| crystal | space group | functional | remark | result |
|---|---|---|---|---|
| Hf₃N | R3̄c | PBEsol | without LO-TO splitting | highest-frequency Γ mode without LO–TO splitting 538 1/cm |
| ordered Pb₂SnS₁.₅Se₁.₅ | C2/m | r2SCAN+rVV10 | doubtful: it includes the strain energy of another functional's geometry | heat of formation -0.6 eV per atom |